Calculated properties

Formula & Symmetry & Case & Theory & Remark & Result \\
\hline
Ni2ZnGe & Fm-3m & - & r2SCAN & - & density of states within about 0.4 eV of the Fermi level 0.468 states/eV per atom \\
α-LiAlO2 & R-3m & (11-20) surface, 8.4 Å film & PET-OMat-S (machine-learned potential) & - & surface energy 1.97 J/m2 \\
HfSnTeSSe2 & - & sheet & RPBE & - & energy of mixing from HfSnS2Se2 and HfSnTe2Se2 as such sheets 2.128 meV/atom \\
trisodium vanadate & I$\bar{4}$2m & (100) slab, 5.0-Å-thick slab & PBEsol & - & electron affinity 1.78 eV \\
AlNbN2 & R-3m & (11-20) surface, 8.7 Å film & r2SCAN & - & density of states within about 0.2 eV of the Fermi level 0.151 states/eV per atom \\
Sc$_{9}$B$_{3}$In$_{2}$Sn & P$\bar{3}$m1 & - & PBE & doubtful & density of states within about 0.4 eV of the Fermi level 0.646 states/eV per atom \\
HfZrSi$_{2}$ & Pmn2$_{1}$ & (100) slab, 5.6-Å-thick slab & PBEsol & - & surface energy 2.06 J/m2 \\
HgZnSTe & R3m & $\mathrm{Al_{Hg}}$, 1 out of 7 & r2SCAN & - & lattice constant a 4.274 Å; lattice constant c 20.54 Å; mean distance from the doped site to its 4 nearest neighbours 2.391 Å; change in volume per atom -0.548 % \\